First-principles data

compound; space group; case; theory; computed band gap [eV]; measured
alpha-quartz SiO2; P3221; -; PW91; 5.94; band gap 9.0 eV (quartz, approximate)
wurtzite ZnS; P63mc; +2.4% uniaxial strain along [0001]; GGA-PBE; 1.92; unstrained ZnS (2H, P63mc): band gap 3.91 eV (2 K, gap at Gamma)